First-principles data

| Compound | System | Method | Remark | Result |
|---|---|---|---|---|
| displacement of one H2O from [Cu(C2H3N3)(OH)] by C2H2N3⁻ to yield [Cu(C2H2N3)2]⁻ in water | ligand, in any protonation state: 1,2,4-triazole | ωB97M-V/SMD//B3LYP-D4 with 12 explicit outer waters plus a DLPNO-CCSD(T) correction found without them | the same calculation in ωB97M-V/SMD missed its lab check; the method's mean absolute error on like measurements is 2.3 log units | log stability constant (log₁₀ K) at 25 °C 10.1 |
| loss of one H atom from adsorbed CH3N(CH2)CH2CN(CH3)CH3 to the Co(0001) surface, leaving CH3N(CH)CH2CN(CH3)CH3* and H* | - | optB88-vdW//rev-vdW-DF2 | the same calculation in rev-vdW-DF2 missed its lab check | E_a from the adsorbed reactant 0.37 eV |
| COH adsorbed on Ru(0001) precovered with 9.8 O per nm² | 1.02 nm² cell | rev-vdW-DF2 | - | shortest adsorbate-to-substrate C–Ru bond distance 2.01 Å; C–O bond distance in the adsorbate 1.31 Å; O–H bond distance in the adsorbate 0.98 Å |
| low-density a-InGaZnO4 model with ρ = 5.53 g·cm⁻³ | O atom (of a hydroxyl; neighbours In at 2.19 Å (which has 6 O), In at 2.20 Å (6 O), Zn at 2.27 Å (4 O); H at 0.981 Å; 0.98 Å from the defect) at interstitial H (charge +1; as a hydroxyl; nearest metals In at 2.6 Å, In at 2.6 Å, Zn at 2.8 Å, Ga at 3.0 Å and Ga at 3.0 Å) | r2SCAN ΔSCF | a learned potential made the glass; without the cell's charged background, about 0.2 eV higher per unit of positive charge | O 1s binding energy relative to the average for oxygen in the defect-free film 1.77 eV |